First-principles data

At the r²SCAN level, a neutral As-on-Ga antisite defect (As$_{\mathrm{Ga}}$) (site 4 of 6) in Ga$_6$NPAs$_4$ (#8) (simulation box of 36 atoms) shows a largest shift of a host atom of 0.884 Å.